| Compound | Case | Method | Remark | Minimum segregation energy over all sites, relative to a substitutional site in bulk TaN (negative if bound) [eV] |
|---|---|---|---|---|
| N-site O at the (11-21) twin boundary in TaN (WC structure type) | one segregated atom for every 0.66 nm² of boundary | PBEsol | not checked against measurements | -0.60 |